First-principles data

| Compound | Space group | Case | Functional | Remark | Result |
|---|---|---|---|---|---|
| Pd<sub>16</sub>Se<sub>7</sub> | I-43m | platinum substitutional on palladium (6-fold site), 1 out of 32 | r2SCAN+rVV10 | - | density of states within about 0.4 eV of the Fermi level 0.566 states/eV per atom |
| Hf<sub>2</sub>Zr<sub>3</sub>Se<sub>7</sub>Te<sub>3</sub> | Cm | ultrathin sheet, 2 layers thick | rVV10 | - | density of states within about 0.2 eV of the Fermi level 0.201 states/eV per atom |
| Cu<sub>4</sub>MnNiGe<sub>2</sub>S<sub>8</sub> | Amm2 | - | WC | doubtful: it includes the strain energy of another functional's geometry | formation energy -0.42 eV/atom |
| B5P2AsSb2 | C2 | (100) surface, 11.5 Å film | HSE06 | - | calculated smallest direct gap 0.846 eV |